Simulation summary

crystal; case; method; remark; Rice-Wang change in the work of separation per solute atom (negative if embrittling) (solute left where the cleavage finds it) [eV]; change in the work of separation per area (solute left where the cleavage finds it) [J/m²]
Al at the Σ5 (001) twist grain boundary in fcc Ir; one solute atom per 0.74 nm²; r²SCAN; only its sign was checked against measurements; -0.08; -0.02